Compound, Symmetry, Case, Method, Remark, Result
Rh3Sn4, C2/m, -, SevenNet-l3i5 (machine-learned potential), -, bulk modulus 98 GPa
TaNbCAs, P-6m2, -, r2SCAN meta-GGA, -, lattice constant a 3.341 Å; lattice constant c 11.83 Å
trigonal PbSnS2, "P-3m1, No. 164", -, r2SCAN meta-GGA, -, volume 25.6 Å³/atom
monoclinic ordered K1.5Na0.5CuAs, "Pm, No. 6", "cadmium substituting for sodium (Cd(Na)), 1 in every 4 substituted", DFT-LDA, doubtful: it includes the strain energy of another functional's geometry, substitution energy 1.16 eV